Computed values

magnesium (10-10) [P6<sub>3</sub>/mmc]/indium monotelluride (100) [Fm-3m] interface
functional: r2SCAN+rVV10
work of interfacial separation: 1.00 J/m²
shortest nearest-neighbor distance across the interface: 2.76 Å
contact potential difference: -0.758 eV

platinum(II) sulfide (101) [P4<sub>2</sub>/mmc]/Y<sub>3</sub>GaO<sub>6</sub> (110) [Cmc2<sub>1</sub>]
functional: r2SCAN+rVV10 with HSE06 band edges
valence band step from Y<sub>3</sub>GaO<sub>6</sub> to PtS: 2.07 eV
conduction band step from Y<sub>3</sub>GaO<sub>6</sub> to PtS: -1.79 eV

NbAu<sub>2</sub> (10-11) [P6/mmm]/tungsten (110) [Im-3m] interface
functional: r2SCAN+rVV10
work of interfacial separation: 4.73 J/m²
shortest nearest-neighbor distance across the interface: 2.65 Å
contact potential difference: -0.0584 eV

zinc selenide (110) [F-43m]/magnesium germanium phosphide (101) [I-42d] interface, lattice match 2
functional: r2SCAN+rVV10
work of interfacial separation: 0.706 J/m²
shortest nearest-neighbor distance across the interface: 2.31 Å
interface dipole potential: 0.748 eV